- K2Cu9S6 (P-31m): r2SCAN magnetic moment 0.00 μB per atom
- Ca4MnO5 (P2/m): r2SCAN+U largest atomic moment 3.98 μB, magnetisation 0.00 T, lead of parallel spins over the best other order -78.1 meV per magnetic atom
- Cu3Fe5S8 (Pmc21, #26): r2SCAN magnetic moment 0.00 μB per atom
- NiVF6 (P-1, #2): r2SCAN+U density 3.85 g/cm³, energy above competing phases -20 meV/atom
- MnCr5O16 (P21/c, #14): r2SCAN volume 13.6 Å³ per atom
- Rh3Pd3In2Si (P-62m): r2SCAN volume 15.4 Å³ per atom
- Cu6GeTe2 (R-3m, #166): rev-vdW-DF2 formation energy 0.02 eV per atom
- Be2CrF7 (R-3m): r2SCAN+U volume 14.8 Å³ per atom
- BaAlBO4 (R3c, #161): r2SCAN shear modulus 60.7 GPa, Young's modulus 153 GPa
- L10 CuAu (P4/mmm): r2SCAN magnetic moment 0.00 μB per atom
- Sr2MnScO6 (Fm-3m): r2SCAN magnetic moment 0.36 μB per atom
- CdNiAlO4 (C2/c): r2SCAN+U largest altermagnetic splitting 0.26 eV, mean altermagnetic splitting 0.054 eV, lead of the best altermagnetic order over the best other 2.2 meV per magnetic atom